HSE06 ΔSCF on r²SCAN+rVV10 geometries gives an F atom (bonded to Si of the surface; one of 2 alike) of reacted WF6 (split into F4W (on N and Si) and 2 × F (on Si)) on clean β-Si3N4(0001) surface (adsorbate coverage of 0.67 per nm²) (remark: not checked against measurements; the surface is metastable, as it has a lower form; other products may be lower) a core-level F 1s binding-energy shift (relative to F bonded to W in gaseous WF6) of -1.83 eV.

r²SCAN ΔSCF on r²SCAN+rVV10 geometries gives an F atom (bonded to Mo, and to Ir of the surface; one of 2 alike) of intact adsorbed MoF6 on Ir(111), with a quarter layer of O in fcc hollows (2×2) (coverage 0.98 per nm²) (remark: not checked against measurements; partly dissociated, with a bond stretched by over 18%; a bond of the surface opens) a core-level F 1s binding-energy shift (relative to F bonded to Mo in gaseous MoF6, after adding the adsorbate-free surface's work function) of -4.58 eV, an initial-state part of the F 1s shift (relative to F bonded to Mo in gaseous MoF6, after adding the adsorbate-free surface's work function) of -1.88 eV and a final-state (screening) part of the F 1s shift (relative to F bonded to Mo in gaseous MoF6, after adding the adsorbate-free surface's work function) of -2.70 eV.

HSE06 ΔSCF on r²SCAN+rVV10 geometries predicts that an F atom (bonded to Si of the surface; accepting an H bond from F) of reacted XeF2 (split into Xe (with no bond to the surface), F (on Si) and HF (with H from the slab, with no bond to the surface)) on hydrogen-terminated silicon (111) with one hydrogen atom on each outermost silicon atom (adsorbate coverage of 0.87 per nm²) (remark: not checked against measurements; other products may be lower) has a core-level F 1s binding-energy shift (relative to F bonded to Xe in gaseous XeF2) of -0.61 eV.

r²SCAN ΔSCF gives C on S's site next to F on S's site in 2H-MoS2 [P63/mmc] (2H polytype, at the measured lattice, charge -1, atom: F with 3 Mo at 2.23 to 2.79 Å, 1 C at 2.51 Å and 2 S at 2.87 Å, part of the defect) (remark: such values missed their lab check, which had only other elements) a core-level F 1s binding-energy shift (relative to F on S's site at charge -1) of -0.27 eV, an initial-state part of the F 1s shift (relative to F on S's site at charge -1) of -0.25 eV and a final-state (screening) part of the F 1s shift (relative to F on S's site at charge -1) of -0.02 eV.

r²SCAN ΔSCF on r²SCAN+rVV10 geometries predicts that an F atom (bonded to Ga of the surface) of reacted HF (split into F (on Ga) and H (on N)) on clean (10-10)-oriented GaN surface (adsorbate coverage of 1.01 per nm²) (remark: not checked against measurements; other products may be lower) has a core-level F 1s binding-energy shift (relative to F bonded to H in gaseous HF) of -5.64 eV, an initial-state part of the F 1s shift (relative to F bonded to H in gaseous HF) of -2.02 eV and a final-state (screening) part of the F 1s shift (relative to F bonded to H in gaseous HF) of -3.62 eV.

PBEsol ΔSCF on r²SCAN+rVV10 geometries predicts that an F atom (in F6Mo; bonded to Mo, and to Al of the surface; one of 4 alike) of reacted MoF6 (turned into F6MoO (with O from the slab, on Al)) on amorphous Al2O3 with 7.2 F per nm² (coverage 0.90 per nm²) (remark: not checked against measurements; one small patch, and a learned potential made the glass; the surface is metastable, as it has a lower form; other products may be lower) has a core-level F 1s binding-energy shift (relative to F bonded to Mo in gaseous MoF6) of -0.58 eV.

RPBE ΔSCF on r²SCAN+rVV10 geometries gives an F atom (bonded to C; one of 6 alike) of intact adsorbed hexafluoroacetylacetone (enol) on bare CoSi2(111), ending in a Si-Co-Si trilayer (coverage 0.91 per nm²) (remark: not checked against measurements) a core-level F 1s binding-energy shift (relative to F bonded to C in gaseous Hhfac, 1.34 Å from its heavy neighbour, after adding the adsorbate-free surface's work function) of -2.07 eV.

RPBE ΔSCF on r²SCAN+rVV10 geometries gives an F atom (bonded to 3 Ru of the surface) of reacted SF4 (split into F3S (on Ru) and F (on Ru)) on bare Ru(0001) (coverage 0.99 per nm²) (remark: not checked against measurements; other products may be lower) a core-level F 1s binding-energy shift (relative to F bonded to S in gaseous SF4, the mean over its unlike such atoms, after adding the adsorbate-free surface's work function) of -5.72 eV.

r²SCAN ΔSCF on r²SCAN+rVV10 geometries predicts that an F atom (bonded to Xe, and to Ga of the surface) of intact adsorbed XeF2 on bare amorphous InGaZnO4 (coverage 0.86 per nm²) (remark: not checked against measurements; one small patch, and a learned potential made the glass; at best metastable, as a reacted form is lower; less sure, as electrons probably drifted into a level that the hole pulls down) has a core-level F 1s binding-energy shift (relative to F bonded to Xe in gaseous XeF2) of -0.16 eV and a final-state (screening) part of the F 1s shift (relative to F bonded to Xe in gaseous XeF2) of -2.04 eV.

RPBE ΔSCF on r²SCAN+rVV10 geometries gives an F atom (in CF; bonded to C) of reacted CF2 (split into CF (on Ru) and F (on Al)) on clean (110)-oriented RuAl surface (adsorbate coverage of 1.00 per nm²) (remark: not checked against measurements; other products may be lower) a core-level F 1s binding-energy shift (relative to F bonded to C in gaseous CF2, after adding the adsorbate-free surface's work function) of -4.87 eV.

HSE06 ΔSCF on r²SCAN+rVV10 geometries gives an F atom (in FN; bonded to N; accepting an H bond from O) of reacted NF3 (split into FNO (with O from the slab, with no bond to the surface) and 2 × F (on Si)) on dried a-SiO2 with strained, exposed Si atoms and 1.4 free OH groups per nm² (adsorbate coverage of 0.69 per nm²) (remark: not checked against measurements; one small patch, and a learned potential made the glass; the surface is metastable, as it has a lower form; other products may be lower; less sure, as electrons probably drifted into a level that the hole pulls down) a core-level F 1s binding-energy shift (relative to F bonded to N in gaseous NF3) of -4.60 eV.

RPBE ΔSCF on r²SCAN+rVV10 geometries predicts that an F atom (bonded to Ti of the surface) of reacted ClF3 (split into Cl (on Ti), 2 × F (on Ti) and HF (with H from the slab, with no bond to the surface)) on TiN(111), with a full layer of O in the places of the next N, and H on one O in three (coverage 1.08 per nm²) (remark: not checked against measurements; an idealized termination; other products may be lower) has a core-level F 1s binding-energy shift (relative to F bonded to Cl in gaseous ClF3, the mean over its unlike such atoms, after adding the adsorbate-free surface's work function) of -5.87 eV.

PBEsol ΔSCF on r²SCAN geometries gives Sn incorporated on the Hf sublattice next to interstitial F in monoclinic hafnium oxide (charge -3, atom: F with 3 Hf at 2.19 to 2.73 Å, 8 O at 2.33 to 2.82 Å and 1 Sn at 2.52 Å, part of the defect) (remark: such values missed their lab check, which had only other elements) a core-level F 1s binding-energy shift (relative to F on O's site at charge +1) of -2.42 eV.

RPBE ΔSCF on r²SCAN+rVV10 geometries predicts that an F atom (bonded to C; one of 2 alike) of intact adsorbed CF2 on bare NiSi(010), in the setting Pnma, whose b is the shortest axis (coverage 0.89 per nm²) (remark: not checked against measurements; the thin slab distorts; the surface is metastable, as it has a lower form; at best metastable, as a reacted form is lower; a bond of the surface opens) has a core-level F 1s binding-energy shift (relative to F bonded to C in gaseous CF2, after adding the adsorbate-free surface's work function) of -4.84 eV.

r²SCAN ΔSCF predicts that B on C's site next to F on C's site in 4H-SiC [P63mc] (4H polytype, charge +2, on the C site with 4 Si at 1.89 Å and the C site with 4 Si at 1.88 to 1.90 Å, atom: F with 3 Si at 1.82 to 2.30 Å, part of the defect) (remark: such values missed their lab check, which had only other elements) has a core-level F 1s binding-energy shift (relative to F on C's site at charge +1) of 0.42 eV, an initial-state part of the F 1s shift (relative to F on C's site at charge +1) of 0.82 eV and a final-state (screening) part of the F 1s shift (relative to F on C's site at charge +1) of -0.40 eV.

HSE06 ΔSCF on r²SCAN geometries gives Cl on O's site next to interstitial F in monoclinic ZrO2 [P21/c] (charge 0, on the O site with 3 Zr at 2.05 to 2.16 Å, atom: F with 3 Zr at 2.19 to 2.51 Å, 6 O at 2.30 to 2.80 Å and 1 Cl at 2.54 Å, part of the defect) (remark: such values missed their lab check, which had only other elements) a core-level F 1s binding-energy shift (relative to F on O's site at charge +1) of -1.85 eV.